First-principles data

Within LDA, a 2D form of Mo2SSeTe2 in No. 8 (thickness of 3 layers) (remark: doubtful) is found to have an E_vac − E_CBM of 4.5 eV. The point defect Ti(Li)[0] in Li2BaTiO4 in No. 121 (32-atom supercell) was studied in mTASK, where its total spin moment per cell equals 1 μB and its maximum atom-resolved spin moment equals 0.325 μB. The point defect S(Se)[0] in Zn4SSeTe2 in No. 82 (pure-element reservoirs, 32-atom supercell) was studied in HSE06 (remark: doubtful: it includes the strain energy of another functional's geometry), where its defect formation enthalpy ΔHf equals -0.1 eV. The point defect V(Pd)[0] (site 2 of 4) in Y2TiPd9 in No. 123 (pure-element reservoirs, 24-atom supercell) was studied in HSE06 (remark: doubtful: it includes the strain energy of another functional's geometry), where its defect formation enthalpy ΔHf equals 1.8 eV.